DFT results

| Formula | Symmetry | System | Theory | Result |
|---|---|---|---|---|
| Sc-Co-Zn-In compound Sc$_{3}$Co$_{6}$ZnIn$_{2}$ | C2/m, No. 12 | - | PET-OMat-S (machine-learned potential) | bulk modulus 130 GPa |
| MnNi2Ga | P4/mmm | on the lattice of MnIr2Ga | r2SCAN | min. optical phonon freq. at Γ (imag. as negative) 96.68 cm-1 |
| calcium magnesium sulfide (CaMg$_{2}$S$_{3}$) | P$\bar{3}$m1, No. 164 | - | MACE-MPA-0+D3(BJ) (machine-learned potential) | bulk modulus 75 GPa |
| Co-Pd-Al compound Co$_{2}$PdAl$_{3}$ | P4/mmm, No. 123 | - | HSE06 | E$_{form}$ -0.62 eV atom⁻¹ |
| Ti3Rh | Pm-3n | on the lattice of Ti3Au | vdW-DF-C09 | electronic density of states near the Fermi level (within about 0.2 eV) 1.536 states/eV per atom |
| Li2Mg2SbBi | P4mm | - | PBEsol | harmonic mean of the directional hole effective masses 0.283 m0; Voigt–Reuss–Hill shear modulus 14.65 GPa; E$_{VRH}$ 37.50 GPa; elastic modulus C$_{11}$ 70.54 GPa; elastic modulus C$_{12}$ 1.83 GPa |
| barium gold arsenide (Ba$_{2}$AuAs) | R$\bar{3}$m, No. 166 | constrained to the Ba$_{2}$AuP lattice | PBEsol | calculated energy band gap 0.43 eV |
| ordered KNa$_{0.5}$Li$_{0.5}$Te$_{0.75}$Se$_{0.25}$ | Fmm2, No. 42 | - | r2SCAN | electron band mass 0.26 m0 |